formula & case & theory & remark & result \\
\hline
the gas-phase reaction Ga(acac) + H2O → Ga(OH) + Hacac & acac: acetylacetonato & PBE0-D3(BJ)//ωB97M-V & not checked against measurements; the saddle lies below the separated products; the barrier from the reactants' complex may be much higher & enthalpy of activation at 298 K (one step, relative to separated reactants) 8.2 kJ mol⁻¹ \\
the gas-phase ligand exchange MoCl4 + Zn(C2H5)2 → Mo(C2H5)Cl3 + Zn(C2H5)Cl & - & PW6B95-D3(BJ)//ωB97X-D3(BJ) & not checked against measurements; a lower saddle may exist & activation enthalpy at 298 K relative to the separated reactants on the triplet surface -17.9 kJ mol⁻¹ \\
the gas-phase oxidative addition WCp2 + SiH2Cl2 → WH(SiHCl2)Cp2 & - & r2SCAN-D4//ωB97X-D3(BJ) & the same calculation in ωB97M-V missed its lab check on activation energies; part of the path wasn't followed, so the barrier may be higher; strong spin-orbit coupling is left out & activation enthalpy at 298 K relative to the separated reactants on the triplet surface -11.9 kJ mol⁻¹ \\
gas-phase reaction MoOCl4 + C6H5OH → Mo(OC6H5)(OH)Cl4 & second reactant: a molecular model of a phenolic hydroxyl; surface modeled: an oxidised carbon mask, or a resist & PBE0-D3(BJ)//ωB97X-D3(BJ) & not checked against measurements & enthalpy of activation at 298 K (singlet pathway, from separated reactants) 88.7 kJ mol⁻¹ \\
gas-phase reaction TiH(NEt2)3 → Ti(NEt2)2 + HNEt2 & - & PBE0-D3(BJ) & not checked against measurements; the saddle lies below the separated products; the products need a change of spin & Δ‡H at 298 K (one step) 198.6 kJ mol⁻¹; one-step entropy change on activation at 298 K and 1 bar 7 J/(mol K) \\
the gas-phase reaction Si(CH3)3(N(CH3)2) + C6H5OH → Si(CH3)3(OC6H5) + HN(CH3)2 & second reactant: a molecular model of a phenolic hydroxyl; surface modeled: an oxidised carbon mask, or a resist & ωB97M-V//ωB97X-D3(BJ) & not checked against measurements; part of the path wasn't followed, so the barrier may be higher & enthalpy of activation at 298 K (singlet pathway, from separated reactants) 44.4 kJ mol⁻¹ \\
the gas-phase reaction BHBr2 → BBr + HBr & - & optB88-vdW//ωB97M-V & the same calculation in ωB97M-V missed its lab check on main-group barriers; the saddle lies below the separated products & one-step enthalpy of activation, 298 K 299.2 kJ mol⁻¹ \\
gas-phase reaction Zn(OtBu)2 + NH3 → Zn(NH2)(OtBu) + tBuOH & - & PBE0-D3(BJ) & not checked against measurements; the saddle lies below the separated products; the reactants first form a complex; the barrier from the reactants' complex may be much higher & enthalpy of activation at 298 K (one step, relative to separated reactants) -11.6 kJ mol⁻¹; entropy of activation at 298 K and 1 bar (elementary step, from separated reactants) -159 J/(mol K) \\
gas-phase abstraction Ir(acac)(CO)2 + OH → Ir(CH3C(O)CHC(CH2)O)(CO)2 + H2O & acac: acetylacetonate & ωB97M-V//ωB97X-D3(BJ) & this method missed its lab check on activation energies & enthalpic barrier at 298 K from infinitely separated reactants along the doublet reaction path 0.3 kJ mol⁻¹ \\
gas-phase reaction AlH2(MeCp) → AlH3 + cyclo[C(CH2)CHCHCHCH] & - & RPBE//PBE0-D3(BJ) & the same calculation in ωB97M-V missed its lab check on main-group barriers; the saddle lies below the separated products; a bond opens before this saddle, over an unknown barrier & one-step enthalpy of activation, 298 K 161.7 kJ mol⁻¹ \\
gas-phase reaction MoOF4 + Si(OH)2(OSiH3)2 → Mo(OSi(OH)(OSiH3)2)(OH)F4 & second reactant: a molecular model of a geminal silanol; surface modeled: silica & ωB97M-V//ωB97X-D3(BJ) & not checked against measurements & enthalpy of activation at 298 K (singlet pathway, from separated reactants) 86.9 kJ mol⁻¹ \\
the gas-phase reaction WCl5 + SiH(NH2)3 → WHCl4 + SiCl(NH2)3 & second reactant: a molecular model of a hydride on nitride; surface modeled: silicon nitride & PW6B95-D3(BJ)//ωB97X-D3(BJ) & not checked against measurements; another of the model's groups binds in the highest saddle, which may lie too low; strong spin-orbit coupling is left out & enthalpic barrier at 298 K from infinitely separated reactants along the doublet reaction path -3.0 kJ mol⁻¹ \\
the gas-phase protolysis TaF5 + (CH3)2NNH2 → Ta(CH3N(CH3)NH)F4 + HF & - & CCSD(T)//ωB97X-D3(BJ) & the same calculation in ωB97M-V missed its lab check on activation energies; the saddle lies below the separated products; its basis overbinds saddles with such heavy atoms, so the barrier is probably too low & enthalpy of activation at 298 K (singlet pathway, from separated reactants) -8.3 kJ mol⁻¹ \\
gas-phase ligand exchange Si(CH3)3(N(CH3)2) + Si2H6 → SiH(CH3)3 + CH3N(CH3)SiH2SiH3 & - & r2SCAN-D4//ωB97X-D3(BJ) & not checked against measurements & enthalpy of activation at 298 K (singlet pathway, from separated reactants) 113.2 kJ mol⁻¹ \\
silyl-transfer reaction SiH(CH3)3 + Si2H6 → CH3Si(CH3)2SiH3 + SiH4 in the gas phase & - & PBE0-D3(BJ)//ωB97X-D3(BJ) & not checked against measurements & enthalpy of activation at 298 K (singlet pathway, from separated reactants) 242.9 kJ mol⁻¹ \\
gas-phase oxidative addition CoCp(CO) + CH3OH → CoH(CH3O)Cp(CO) & - & PW6B95-D3(BJ)//ωB97X-D3(BJ) & the same calculation in ωB97M-V missed its lab check on activation energies & enthalpy of activation at 298 K (singlet pathway, from separated reactants) 105.7 kJ mol⁻¹ \\
gas-phase oxygen atom transfer reaction MoO3 + CO → MoO2 + CO2 & - & PW6B95-D3(BJ)//ωB97X-D3(BJ) & the same calculation in ωB97M-V missed its lab check on activation energies & activation enthalpy at 298 K relative to the separated reactants on the triplet surface 143.7 kJ mol⁻¹ \\
gas-phase protolysis MnCp2 + N2H4 → Mn(NH2NH)Cp + CpH & - & ωB97M-V//ωB97X-D3(BJ) & this method missed its lab check on activation energies; the saddle lies below the separated products; a ground state's spin is unsure & activation enthalpy at 298 K (from separated reactants, sextet path) 71.5 kJ/mol \\
gas-phase abstraction Co(tmeda)Cl2 + H → Co(CH3N(CH2)CH2CH2N(CH3)CH3)Cl2 + H2 & tmeda: tetramethylethylenediamine & r2SCAN-D4//ωB97X-D3(BJ) & the same calculation in ωB97M-V missed its lab check on activation energies; spin-contaminated & activation enthalpy at 298 K relative to the separated reactants on the triplet surface -10.3 kJ mol⁻¹ \\
the gas-phase reaction SiCl3CH2CHCH2 → CH2CHCH2Cl + SiCl2 & - & PBE0-D3(BJ) & the same calculation in ωB97M-V missed its lab check on main-group barriers & one-step enthalpy of activation, 298 K 317.2 kJ mol⁻¹; activation entropy of an individual reaction step at 298 K and 1 bar -4 J/(mol K) \\
gas-phase reaction MoEt4 → MoHEt3 + C2H4 & - & r2SCAN-D4//PBE0-D3(BJ) & not checked against measurements & Δ‡H at 298 K (one step) 145.6 kJ mol⁻¹ \\
gas-phase reaction AlH2I → AlI + H2 & - & ωB97M-V//PBE0-D3(BJ) & this method missed its lab check on main-group barriers; the program warned about an electronic state & one-step enthalpy of activation, 298 K 301.3 kJ mol⁻¹ \\
the gas-phase silylation SiH2Cl2 + SiH2Cl2 → SiHCl2SiHCl2 + H2 & - & CCSD(T)//ωB97X-D3(BJ) & not checked against measurements & enthalpy of activation at 298 K (singlet pathway, from separated reactants) 288.3 kJ mol⁻¹ \\
gas-phase reaction AlMe2Cl + HF → AlMe2F + HCl & - & PBE0-D3(BJ) & not checked against measurements; the saddle lies below the separated products; the reactants first form a complex; the barrier from the reactants' complex may be much higher & enthalpy of activation at 298 K (one step, relative to separated reactants) -42.2 kJ mol⁻¹; entropy of activation at 298 K and 1 bar (elementary step, from separated reactants) -148 J/(mol K) \\